First-principles data

formula; case; method; remark; insertion energy relative to an isolated Mo atom [eV]
added Mo atom in a-SiCN:H (H content 21 at.%); charge q = +2, E_F − E_VBM = E_g/2, mean of the per-cell minimum-energy sites; DD-PBE0 on r2SCAN geometries; "not checked against measurements; the glass is a bond-switching model; the guest binds to a flaw of the glass in some cells; the glass settled further in some cells"; -2.26